Simulation summary

harmonic transition-state theory on rev-vdW-DF2 gives the reaction AlH(dmap)* → Al(dmap)* + H* on Al/Cu-terminated η2-CuAl(001) (axes b < c < a) (dmap: 1-dimethylamino-2-propoxide) (remark: this method missed its lab check on barriers) a 200 °C forward rate constant, log10(k/s⁻¹) of 6.4, a 300 °C forward rate constant, log10(k/s⁻¹) of 7.6, a 400 °C forward rate constant, log10(k/s⁻¹) of 8.4 and a 300 °C reverse rate constant per site at unit coverages, log10(k/s⁻¹) of 9.7.
rev-vdW-DF2//r2SCAN+rVV10 predicts that the reaction SiH3(g) + H* → SiH4(g) (abstraction by a radical) at a surface Si atom that is rebonded to a step on H-terminated Si(001)-(2×1) stepped surface whose SB step edges are rebonded (4.73 nm² simulation cell) (remark: not checked against measurements; the surface has already gained unpaired spins) has a reactant adsorption energy (negative if bound) of -0.71 eV.
r2SCAN gives zirconium diffusion in the Cu lattice (remark: this method missed its lab check) a ΔE_sub of Zr relative to the most stable Zr state there of 0.00 eV and a relative energy of the substitutional Zr–vacancy pair on Cu sites, referenced to the most stable Zr state there of 0.86 eV.
r2SCAN predicts that a defect pair of N incorporated on the O sublattice and Si incorporated on the Ga sublattice in beta-gallia (0 charge state, O site with CN = 4 and Ga site with CN = 4, Cs symmetry) has a mean Si–O distance (defect Si to 3 O neighbours) of 1.672 Å, a N-Si bond distance at the defect site of 1.708 Å and a total spin magnetic moment of 0 Bohr magnetons.
HISS gives interstitial H near the interface of pseudomorphic Ge on Si(001) (bonded to 2 Ge (charge +1) or 1 Ge (charge -1), 7.3 Å into Ge from interface 1) (remark: one site in one model; the same calculation in HSE06 missed its lab check) a (+1/-1) charge transition level above the Ge VBM of 0.22 eV.
RPBE predicts that Fe3 cluster on Pt(111) (putative global minimum, unreacted with the surface) (remark: the same calculation in r2SCAN+rVV10 missed its lab check) has an Eb/n relative to isolated adatoms (positive = attractive) of -0.03 eV, an energy cost of splitting off one atom as an isolated adatom of 0.05 eV, a formation energy per metal atom (reference: bulk metal) of 0.41 eV and a binding energy per atom relative to free atoms (positive = bound) of 3.86 eV.
r2SCAN gives an O atom (bonded to 2 In and 1 Ga; to 2 In and 2 Ga without the defect; 1.83 Å from the defect) at an O vacancy (charge +2; the missing O was bonded to 1 In and 2 Ga; nearest metals Ga at 1.9 Å, In at 2.2 Å, Ga at 2.3 Å, Ga at 3.2 Å and Ga at 3.3 Å) in amorphous indium gallium oxide with an atomic In:Ga ratio of 1:5 (remark: such values missed their lab check; a learned potential made the glass) a ¹⁷O quadrupolar coupling constant C_Q of 4.74 MHz and a ηQ of 0.49.
PBEsol on HSE06 geometries gives a defect pair of Al incorporated on the Zr sublattice and interstitial H in HfZrO4 (hafnium zirconate) (Pc, No. 7) (polar orthorhombic phase, Hf and Zr in alternate (001) planes, charge +1, spin 1/2, about C1 symmetry, nucleus: Zr with 7 O at 2.04 to 2.25 Å, 2.04 Å from the atom with the most spin) (remark: a lower, rearranged state exists; the isotropic part lacks core polarization) a ⁹¹Zr dipolar hyperfine term T (A∥ = a_iso + 2T) of 0.35 MHz.
r2SCAN molecular dynamics predicts that the recoil ejection of H2O from the surface of rearranged form of bare monoclinic HfO2(001), then modified (added HCl: 11.4 per nm²) (entire H2O fragment knocked perpendicularly away from the surface, initially held by 1 O–Hf bond with its O atom 2.31 Å lower than the highest atom, lateral cell area 1.06 nm², 0 K) (remark: not checked against measurements; may be off, as the trajectory didn't conserve energy well; the threshold for a recoil of one of its atoms alone could be quite different) has a critical recoil energy of 1.75 eV and a minimum recoil energy for ejection over the removal energy at frozen geometry of 0.97.
RPBE//r2SCAN+rVV10 predicts that the etch step (*Ge)2GeF2 + Cl(g) → (*Ge)GeClF2 + *Ge• (Cl• breaking the Ge-Ge back bond; once the site has reacted with 1 F2) on Ge(100)-(2×1), with one F on each dimer atom (1.28 nm² cell) (remark: not checked against measurements; without the halogen atom's spin-orbit coupling) has an energy of reaction at the most stable site found, referenced to the separated reactants of -1.65 eV.
PBE0-D3(BJ)/SMD//B3LYP-D4 with no outer waters and a literature proton hydration energy gives the acid dissociation [Cr(NO3)(H2O)5]²⁺ ⇌ [Cr(NO3)(OH)(H2O)4]⁺ + H⁺ in water (ligand, in any protonation state: nitrate) (remark: the same calculation in ωB97M-V/SMD missed its lab check; the method's mean absolute error on like measurements is 4.1 log units; a structure keeps a stray imaginary mode) an acid dissociation exponent at 25 °C of -1.1.
r2SCAN+rVV10 gives a shorted capacitor of polar (Pca21) Hf0.5Zr0.5O2 (001) between Ti-ended TiN(111) electrodes (8 cation planes thick, ordered alloy, rock-salt TiN strained to fit the film, abrupt single-domain model, polarization counted from cubic fluorite, with V in place of all the outermost cations and 1/2 O added for each outermost cation at its top interface, polarized toward the top interface, at the interface that the polarization points away from) (remark: not checked against measurements) an areal density of O(film)–Ti(electrode) contacts of 22.7 per nm², a minimum distance between O in the film and Ti in the electrode of 2.07 Å, an average O(film)–Ti(electrode) contact distance of 2.15 Å, an areal density of Zr(film)–Ti(electrode) contacts of 12.6 per nm², a minimum distance between Zr in the film and Ti in the electrode of 2.94 Å and an average Zr(film)–Ti(electrode) contact distance of 3.44 Å.